Computed values

compound  space group  system  method  remark  result
Rb₂SrBr₄  C2  -  r2SCAN meta-GGA  -  volume 36 Å³/atom
+0.22% strained InP with Cd doping of 5.5 × 10¹⁶ cm⁻³  -  -  VASP (PBEsol)  the next with an even envelope  splitting to the next level 8.66 meV
Pr4Zn2P2O5  R-3m  -  r2SCAN meta-GGA  -  density 6.19 g/cm³; energy above competing phases 42 meV/atom
LiMgTa₄O₁₂  Cmmm  (010) surface  r2SCAN meta-GGA  -  work function 8.1 eV
MoO2Cl2  Fmm2  -  r2SCAN meta-GGA  -  volume 22 Å³/atom
ordered K₀.₅Na₁.₅O  C2/m  -  r2SCAN meta-GGA  -  volume 17 Å³/atom
half-Heusler ZrPdGe  F-43m  -  r2SCAN meta-GGA  -  volume 19 Å³/atom
Ba₂Pt₂Ag  Cmce  (021) surface  r2SCAN meta-GGA  -  surface energy 0.6 J/m2